DFT results

| compound | space group | case | functional | formation energy [eV per atom] |
|---|---|---|---|---|
| In3AsS6 | P-1, #2 | - | r2SCAN+rVV10 | -0.62 |
| BaMn2SbP | I4mm | - | r2SCAN meta-GGA | -0.87 |
| strontium antimonide SrSb2 | P21/m, #11 | - | r2SCANh | -0.83 |
| ZrTi2Nb intermetallic | P21/m, #11 | - | r2SCAN meta-GGA | 0.03 |
| Ca3SiSe5 | P21/m, #11 | - | r2SCAN meta-GGA | -1.66 |
| hafnium nickel germanide Hf2Ni9Ge | P4/mmm, #123 | - | r2SCAN meta-GGA | -0.40 |
| Li3FeN2 | Ia-3 | - | HSE06 hybrid DFT | -0.51 |
| Ge2N | P21/c, #14 | - | r2SCAN meta-GGA | 0.14 |
| LiInPo2 | I-42d | - | r2SCAN+rVV10 | -0.53 |
| titanium molybdenum silicide TiMoSi2 | Pmc21, #26 | - | r2SCAN meta-GGA | -0.57 |
| potassium thallium phosphide K3TlP2 | Ibam, #72 | - | r2SCAN meta-GGA | -0.37 |
| In3W2O10 | I222 | - | r2SCAN meta-GGA | -2.04 |
| strontium lanthanum zinc oxide SrLa2ZnO5 | C2/m, #12 | - | r2SCAN meta-GGA | -3.05 |
| manganese cobalt silicide Mn3Co8Si5 | Pm-3m, #221 | - | r2SCAN meta-GGA | -0.48 |
| zirconium tungsten boride Zr5W9B9 | Cmcm, #63 | without spin polarization | r2SCAN meta-GGA | -0.57 |
| BaMo2O7 | P21/c | no spin | r2SCAN meta-GGA | -2.46 |